Computed values

| Formula | Space group | Theory | Calculated band gap Eg [eV] |
|---|---|---|---|
| Li2GeSe3 | Imm2 | B3LYP | 1.82 |